Simulation summary

[GW (G0W0@HSE06)] Mg3 O8 Si2 Sn1 [C2/m, #12]: computed bandgap energy = 4.26 eV
[mBEEF] O6 Pd2 Se1 Te1 [Cm, #8]: harmonic average of the effective mass of holes over crystal directions = 2.343 m_0
[SOGGA] Ni1 Pd1 Sn1 [P4/nmm, #129]: computed bandgap energy = 0.00 eV
[OFR2] V1 W7 [P4/mmm, #123]: mean density of states in a window of roughly ±0.2 eV centred on E_F = 0.378 states/eV per atom
[SCAN+rVV10] CaNiBr6 [R-3]: harmonic average of the effective mass of holes over crystal directions = 2.114 m_0
[AM05] F6 Rh1 Zn1 [R-3, #148]: net spin moment = 0.12 Bohr magnetons per atom
[r²SCAN] Co2 La2 Si1 [R-3m, #166]: lattice parameter along the a axis = 3.930 Å, lattice constant c = 26.18 Å, calculated density = 6.026 g/cc, average nearest-neighbor distance ⟨d_NN⟩ = 2.552 Å
[HSE] Au1 Cs2 H5 [I4mm, #107], (001) biaxial strain, ε_∥ = -3%, ε_⊥ = 0: average nearest-neighbor distance ⟨d_NN⟩ = 2.035 Å, d_min(Cs–first shell) = 3.080 Å, maximum first-shell bond length around cesium = 3.288 Å
[r²SCAN] CoNi4Ru2Si4 [P3m1]: mean density of states in a window of roughly ±0.4 eV centred on E_F = 0.712 states/eV per atom
[PET-OMat-S (machine-learned potential)] Cu2 Hf1 S4 Zn1 [I-4, #82] (remark: without LO-TO splitting): highest phonon wavenumber at q = 0 (without LO–TO splitting) = 364 cm-1
[GGA-PBEsol] Al1 Co2 Si1 [Fm-3m, #225], ferromagnetic (110) planes stacked antiferromagnetically: mean density of states in a window of roughly ±0.4 eV centred on E_F = 0.759 states/eV per atom, largest on-site spin moment = 0.000 μ_B, energy relative to the ferromagnetically initialized state = 29.82 meV per Co atom
[HSE] CaMgPb2P4 [I-4]: cell volume per atom = 28.4 Å³/atom
[r2SCAN+rVV10] C7H8Se [P2_1, #4]: cell volume per atom = 10.5 Å³/atom
[PET-OMat-S (machine-learned potential)] Ba2AgTl4Al3 [P-4m2]: heat of formation = -0.18 eV per atom
[r²SCAN] La2SiO5 [C2/c]: lowest zone-centre optic mode frequency (negative when imaginary) = 47.10 cm-1, mean clamped-ion dielectric constant = 3.354, orientationally averaged refractive index in the long-wavelength limit = 1.831; vs measured: La2SiO5 (P21/c): refractive index = 1.875 (at 589 nm, greatest principal value)
[GGA-PBEsol] Mg1 N1 Pb2 Sb1 [P4/mmm, #123]: mean density of states in a window of roughly ±0.2 eV centred on E_F = 0.341 states/eV per atom